DFT results

Within HSE, LaRuIrAsP (space group C222_1) is found to have a DOS near EF (about ±0.4 eV) of 0.339 states/eV per atom.

YAgCuIn (space group F-43m) was studied in GGA-PBEsol, where its unit-cell parameter a equals 6.724 Å, its density equals 8.197 g/cc and its nearest-neighbor distance averaged over all atoms equals 2.912 Å.

TiW2TaC4 (space group P2/m) was studied in BEEF-vdW, where its atomic volume equals 10.6 Å³/atom.

Within LDA, Na2FeGeS4 (space group C2) (spins parallel) is found to have an atomic volume of 21.5 Å³/atom.

Mn5Ga2Al (space group I4/mmm) was studied in r²SCAN (remark: not the ground state; doubtful: it relaxed to a cell whose proportions differ from the given one's by over 8%), where its DOS near EF (about ±0.2 eV) equals 0.632 states/eV per atom, its degree of spin polarisation around EF equals -52.42 %, its maximum spin magnetic moment on a single atom equals 3.433 μ_B and its orbital magnetic moment of the most magnetic element equals 0.009 μ_B.

Sc5Ag4In (space group P4/mmm) was studied in LDA, where its DOS near EF (about ±0.2 eV) equals 0.893 states/eV per atom.

Cd5MgS3Te3 (space group Cm) was studied in TPSSh, where its calculated lowest direct band-gap energy E_dir equals 1.478 eV.

Within r²SCAN+rVV10, C10H8BrAs3O2 (space group P2_1/m) is found to have a direction-averaged hole mass mh (harmonic mean) of 1.365 m_e.

Within r²SCAN+D4, Li4CdN2 (space group C2/m) (-2.4% biaxial strain in the (0001) plane) (remark: doubtful) is found to have an imaginary part of the refractive index at 589 nm of 0.278.

Within r²SCAN, ordered TiSe0.75S0.25 (space group C2) (on the lattice of Zr4Se3S) is found to have a nearest-neighbor distance averaged over all atoms of 2.684 Å and a mean Ti-site bond distance (CN = 6) of 2.721 Å.

C10H12P2O4 (space group P-1) (at 0.5 GPa) was studied in HSEsol, where its calculated band gap equals 4.63 eV.

O (space group P4_12_12) (at 6 GPa) was studied in rVV10, where its atomic volume equals 12.1 Å³/atom.